DFT results

1. TiGe2O6 (space group C2): DFT-PBEsol electron effective mass m* 1.04 m_e
2. Cd6TeS3Se2 (space group Cm): PBE+D3(BJ) electron effective mass m* 0.08 m_e
3. ZrSiC2 (space group R3m): DFT-PBEsol electron effective mass m* 0.49 m_e
4. ordered CdS0.75Te0.25 (space group Pmm2): DFT-PBE electron effective mass m* 0.08 m_e
5. SiSSe (space group P3m1), atomically thin sheet, 2-layer-thick film: DFT (LDA) electron effective mass m* 0.25 m_e
6. Zr3Se2S4, sheet: MS2 (remark: doubtful) electron effective mass m* 0.50 m_e
7. SnSiS2Se2 (space group P1): DFT-PBEsol (remark: doubtful) electron effective mass m* 0.34 m_e
8. Zn5HgS6 (space group Pm): DFT-PBEsol electron effective mass m* 0.14 m_e
9. Al3InGa2As6 (space group P1): DFT-PBEsol electron effective mass m* 0.06 m_e
10. rock salt LiBr (space group Fm-3m): DFT-PBE electron effective mass m* 0.35 m_e
11. SnSi11 (space group C2): DFT (LDA) (remark: doubtful: it relaxed to a cell whose proportions differ from the given one's by over 8%) electron effective mass m* 0.35 m_e
12. HfZrTi2O8 (space group I-4): GLLB-SC electron effective mass m* 6.24 m_e